{"formula": "Al₂Ga₂PSb₃", "sg": "Amm2, No. 38", "xc": "HSE", "remark": "doubtful: it includes the strain energy of another functional's geometry", "ΔHf [eV/atom]": -0.30}
{"formula": "MoRh₂", "sg": "P6₃/mmc, No. 194", "xc": "SevenNet-0 (machine-learned potential)", "ΔHf [eV/atom]": -0.23}
{"formula": "Al₂As₄In₃N", "sg": "Imm2, No. 44", "xc": "r²SCAN", "ΔHf [eV/atom]": -0.46}
{"formula": "C₂I₃N₂Rb", "sg": "Pmmn, No. 59", "xc": "r²SCAN", "remark": "doubtful: it includes the strain energy of another functional's geometry", "ΔHf [eV/atom]": -0.14}
{"formula": "TiNi5P", "sg": "P4/mmm", "xc": "TPSS", "remark": "doubtful: it includes the strain energy of another functional's geometry", "ΔHf [eV/atom]": -0.46}
{"formula": "InLi₂Ru", "sg": "F4̄3m, No. 216", "xc": "r²SCAN", "ΔHf [eV/atom]": -0.04}
{"formula": "LiLu2TaO6", "sg": "P21/c", "xc": "GGA-PBEsol", "ΔHf [eV/atom]": -3.17}
{"formula": "Au3NbSeS2Te", "sg": "Cm", "xc": "WC", "remark": "doubtful: it includes the strain energy of another functional's geometry", "ΔHf [eV/atom]": -0.30}